Computed values

With PET-OMAD-S (machine-learned potential), we obtain for Ni2NCl (P-4m2) a mean atomic volume of 12.6 Å3/atom.

With rev-vdW-DF2, we obtain for ZnCu2SnO4 (P4mm) (at 1.5 GPa) (remark: doubtful) a density of states N(E) averaged over approximately EF ± 0.2 eV of 0.291 states/eV per atom.

Calculations on PbRe2O6 (R-3m) (+1.2% uniaxial strain along [0001]) with DFT (PBE) yield a mean lateral strain ε_lat of -0.004 %.

Calculations on ScGe2SbSe5 (P3m1) with rev-vdW-DF2 yield a mean atomic volume of 24.1 Å3/atom.